Computed values

r2SCAN+rVV10 predicts that a surface Si atom (bonded to 3 Si, and to Cl of the adsorbate; 0.3 Å below the adsorbate-free surface's top heavy atom) beside reacted SiCl4 (split into Cl3Si (on Si) and Cl (on Si)) on clean Si(100)-p(2×2) with buckled dimers (surface coverage 0.85 nm⁻²) (remark: other products may be lower) has a Si-Si bond length (min) of 2.36 Å, a maximum Si–Si bond length of 2.41 Å and a Si–Cl bond length to the adsorbate of 2.08 Å.